{"compound": "skutterudite ThPt₄Ge₁₂", "method": "DFT (r2SCAN)", "real part of the dielectric function at 633 nm": 6.0, "dielectric loss factor ε″ at 633 nm wavelength": 24}
{"compound": "Nb6WRh", "space_group": "I4/mmm", "method": "DFT (r2SCAN)", "real part of the dielectric function at 633 nm": -9.3, "dielectric loss factor ε″ at 633 nm wavelength": 29}